First-principles data

Task: estimate the r²SCAN result for the point defect W_Mo in NbMoSe4 in P-6m2 (1 in 4) (remark: doubtful: it includes the strain energy of another functional's geometry).
Answer: substitution energy 0.41 eV

Q: What does MACE-MPA-0 (machine-learned potential) give for the point defect C_N (next to 4 Nb and 2 Ta) in TaNbN2 in Imm2 (1 in 16)?
A: The substitution energy is 2.06 eV.

Q: What does LDA give for P substituting for S (site 1 of 2) in Mo4S2Se5Te in P3m1 (1 in 6) (remark: doubtful: it includes the strain energy of another functional's geometry)?
A: The substitution energy is 1.57 eV.

Task: estimate the RPBE result for the point defect Bi_Ge (site 1 of 3) in Ge3Si5 in P1 (1 in 12) (remark: doubtful: it includes the strain energy of another functional's geometry).
Answer: substitution energy 1.57 eV

Task: estimate the GGA-PBE result for Pd substituting for Cu in Cu2O in Pn-3m (1 in 16) (remark: doubtful: it includes the strain energy of another functional's geometry).
Answer: substitution energy 0.40 eV

Task: estimate the PBEsol+D3(BJ) result for Si substituting for P (site 3 of 3) in Ga4Al2P3As3 in P3m1 (1 in 9).
Answer: substitution energy 1.80 eV

Q: What does PET-OMat-S (machine-learned potential) give for the point defect Nb_Hf in Ba2HfZrO6 in P4/mmm (1 in 4)?
A: The substitution energy is 2.90 eV.

Task: estimate the vdW-DF2 result for F substituting for O in Ba2ZrTiO6 in Fm-3m (1 in 24) (remark: doubtful: it includes the strain energy of another functional's geometry).
Answer: substitution energy -0.35 eV

Q: What does GGA-PBE give for the point defect In_Sn (site 1 of 2) in Sn2Si3C2Ge3 in P1 (1 in 6)?
A: The substitution energy is -0.07 eV.

Task: estimate the GGA-PBE result for the point defect Ti_Ta in Ta2Nb3N5 in P-6m2 (1 in 8).
Answer: substitution energy -0.51 eV

Q: What does GGA-PBE give for the point defect Cl_O (next to 1 Ir and 2 Ti) in TiIrO4 in Cmmm (1 in 16) (remark: doubtful: it includes the strain energy of another functional's geometry)?
A: The substitution energy is 2.13 eV.

Q: What does PET-OMAD-S (machine-learned potential) give for the point defect As_P (site 3 of 3) in a sheet of SiP (silicon monophosphide) (1 in 18)?
A: The substitution energy is 0.15 eV.

Q: What does GGA-PBE give for Fe substituting for Co in C15 TaCo2 in Fd-3m (1 in 16)?
A: The substitution energy is -0.04 eV.

Task: estimate the PBEsol+D3(BJ) result for the point defect N_As (site 5 of 6) in In7GaAs8 in Pmm2 (1 in 16) (remark: doubtful: it includes the strain energy of another functional's geometry).
Answer: substitution energy 1.09 eV

Q: What does r2SCAN+D3(BJ)-ATM give for the point defect Si_N in In3NP2 in P3m1 (1 in 4)?
A: The substitution energy is 0.43 eV.

Q: What does r²SCAN give for Si substituting for As (next to 2 Ga and 2 In) in In3GaAs3Bi in Amm2 (1 in 12)?
A: The substitution energy is 1.02 eV.